Simulation summary

At the GGA-PBE level, CrMoN2 (space group P4/mmm) (remark: doubtful) shows an E$_{f}$ of -0.23 eV atom⁻¹.